Within LDA (VWN), intermetallic DyY (#166) (remark: doubtful: it includes the strain energy of another functional's geometry) is found to have a relative energy vs. the P-6m2 polymorph of 3.05 meV atom⁻¹.
Within PBE, HfTaNb2N4 (P2/m) (at 7.5 GPa) is found to have a V/N of 10.8 Å³ per atom.
HfSnO4 (P-4m2) (at 3 GPa) was studied in PBEsol, where its calculated band gap Eg equals 1.76 eV.
A 2D slab of In2ClBr (+2% biaxial strain in its plane) was studied in WC, where its effective mass of electrons equals 0.34 m₀.
gallium aluminum nitride (GaAl2N3) (#36) (-1.6% biaxial strain in the (001) plane) was studied in PBEsol, where its elastic strain energy equals 7.940 meV atom⁻¹ and its average of the two in-plane principal stresses (tension taken as positive) equals -7.564 GPa.
Within PET-OMat-S (machine-learned potential), rubidium osmium sulfide (RbOs2S6) (#227) is found to have a formation enthalpy of -0.13 eV per atom.
Experiment gives KCl (Fm-3m) a = 6.293 Å (fcc, 298 K) and a density of 1.984 g/cm³ (cubic, specific gravity). rock-salt potassium chloride was studied in PBEsol, where its unit-cell edge length a equals 6.230 angstrom, its ρ_calc equals 2.048 g/cc and its mean nearest-neighbour distance equals 3.115 angstrom.
TiSiC2 (Cm) (at 4 GPa) was studied in PBE, where its maximum distance from Ti to its first-shell neighbors equals 2.065 angstrom and its (V − V0)/V0 equals -2.116 %.